Computed values

rev-vdW-DF2 gives LaYCu2O4 (space group P-3m1) (1 + 1 superlattice) a mean electron effective mass of 0.94 m_e. r²SCAN+D4 gives aluminum thiophosphate (AlPS4) (space group I-4, #82) a mean electron effective mass of 0.79 m_e. BLYP+D3(BJ) gives ordered In0.8Al0.2P (space group R3m, #160) a mean electron effective mass of 0.08 m_e. DFT (PBEsol) predicts that Cs2ThBr5I (space group I4mm, #107) has a mean electron effective mass of 1.42 m_e.